Computed values

r2SCAN run on calcium silicon nitride (CaSiN2) in #122 (remark: without LO-TO splitting) finished: highest Γ-point phonon frequency = 925 cm⁻¹
PBEsol run on CdMgZnTe3 in Cm finished: volume per atom = 32 Å³/atom
HSE06 run on ordered Al0.8Ga0.2P0.2As0.8 in #160 finished: calculated bandgap = 2.0 eV
r²SCAN+D3(BJ) run on YInSb2S8 in C2/m (remark: doubtful) finished: directionally averaged hole effective mass (harmonic mean) = 1.438 m₀
PBEsol run on VTi2Si3 in #38, +1.6% biaxial strain in the (100) plane finished: N(E) within ~0.2 eV of EF = 0.688 states/eV per atom, strain energy = 4.155 meV/atom, half-trace of the in-plane stress tensor (compression negative) = 2.809 GPa
PET-OMat-S (machine-learned potential) run on SnPd2Hf in #225, on the lattice of LiPd2Sn (remark: without LO-TO splitting) finished: highest Γ-point phonon frequency = 181 cm⁻¹
LDA run on GaIrRuTi in #216 finished: N(E) within ~0.2 eV of EF = 0.111 states/eV per atom, G_VRH = 129.1 GPa, E_VRH = 333.8 GPa, elastic stiffness coefficient c11 = 430.1 GPa, elastic stiffness coefficient c12 = 188.2 GPa, elastic stiffness coefficient c44 = 134.8 GPa
r2SCAN run on Rb2In2PbSn in P4mm finished: volume per atom = 37 Å³/atom
PBEsol run on BaLaKF6 in #143 (remark: doubtful) finished: me* = 2.35 m₀
r2SCAN run on InSbS in #11 finished: volume per atom = 29 Å³/atom
HSE06 run on Co2IrLa in #12 finished: volume per atom = 20 Å³/atom
HSE06 run on Sc6GaN7 in I4/mmm, on the lattice of Sc6InN7 finished: calculated minimum direct band gap = 1.127 eV
PBEsol run on ordered TiTaSi0.25Ge0.75 in #38 finished: volume per atom = 17 Å³/atom
r2SCAN run on Y3AsTe2 in P-3m1, +0.75% biaxial strain in the (0001) plane finished: lattice constant a = 4.279 Å, lattice parameter c = 10.58 Å, ρ_calc = 5.910 g cm⁻³, average nearest-neighbour interatomic distance = 2.981 Å, shortest center-to-vertex distance in the As coordination polyhedron = 2.885 Å, distance from arsenic to the furthest atom in its first coordination sphere = 2.885 Å
HSE06 run on Zn3Ru6TaZr2 in #65 finished: ΔEf = -0.5 eV per atom
PET-OMat-S (machine-learned potential) run on ordered Ba1.5Sr0.5N2Cl in #1 finished: volume per atom = 24 Å³/atom
RPA@r²SCAN run on ordered Sn0.5Si0.5O2 in #82 finished: ΔEf = -2.2 eV per atom
MGGAC run on aluminium nitride (AlN) in #225, at 5 GPa finished: calculated bandgap = 6.3 eV; vs expt.: AlN (P63mc) at ambient pressure: band gap 6.3 eV (direct)
r2SCAN run on Nb3Ta2Ti in #123, on the lattice of TiTa2Mo3 finished: N(E) within ~0.2 eV of EF = 1.437 states/eV per atom
HSE06 run on zinc-blende magnesium selenide, +1% biaxial strain in the (110) plane finished: calculated minimum direct band gap = 3.522 eV; vs expt.: unstrained MgSe (zinc blende, F-43m): band gap 4.05 eV (300 K)
PBEsol run on orthorhombic nickel monosilicide in #62 finished: total EPC strength λ = 0.211, electron MFP at 300 K = 15.17 nm
SevenNet-l3i5 (machine-learned potential) run on Sr2CaRuO6 in I4/m finished: volume per atom = 14 Å³/atom
revTPSS run on Al2GaSbP2 in #8 (remark: doubtful) finished: directionally averaged hole effective mass (harmonic mean) = 0.390 m₀
r²SCAN+D3(BJ) run on AgGeSeS2 in #12 finished: lattice constant a = 13.12 Å, cell length b = 3.542 Å, lattice parameter c = 9.921 Å, ρ_calc = 4.669 g cm⁻³, average nearest-neighbour interatomic distance = 2.306 Å, conventional unit-cell parameter β = 93.42 degrees